Calculated properties

## Ag₂Pt₂AlGa in Pm
MS-B86bl results
remark: doubtful: it includes the strain energy of another functional's geometry
E_mix (ref. Ag₄AlGa and Pt₄AlGa, both Pmc21): -65.49 meV per atom

## AgPt₃AlGa in Pmc2₁
MS-B86bl results
remark: doubtful: it includes the strain energy of another functional's geometry
E_mix (ref. Ag₄AlGa and Pt₄AlGa, both Pmc21): -45.62 meV per atom